First-principles data

Formula; Space group; System; Functional; Remark; m_e* [mₑ]
Bi3AsO7; P-1; +1% biaxial strain in the (001) plane; PBE; -; 0.90
Na2Sn2O3; R-3m; -; PBE; -; 0.31
rubidium trisulfide (Rb2S3); Cmc21; -; GLLB-SC; -; 0.67
LuAP (LuAlO3); Imma; +1.5% shear strain between [100] and [010]; PBEsol; -; 0.61
cubic perovskite lead metastannate; -; -1% uniaxial strain along [001]; PBEsol; -; 0.25
LiBiO2; R-3m; -; LDA; doubtful; 0.40
Sc2O2Se; I4/mmm; -; PBE; -; 2.94
Pb2Bi2O5; P21/c; -; PBE; doubtful; 1.22